Computed values

We ran r²SCAN+rVV10//rev-vdW-DF2 on the reaction cyclo[CH2CH2CH2CH2CHCH]* → cyclo[CH2CH2CH2CHCHCH]* + H* on Ru(10-11) (remark: the same calculation in rev-vdW-DF2 missed its lab check) and found that its activation barrier from the adsorbed reactant is 0.14 eV and its energy of the transition state relative to the gas-phase reactant is -1.87 eV.